Simulation summary

bulk polar orthorhombic (Pmn21) HfO2 was studied in r²SCAN+rVV10 (remark: not checked against measurements), where its volume per cation equals 33.09 Å³ and its energy relative to the bulk monoclinic (P21/c) phase equals 109.9 meV per cation.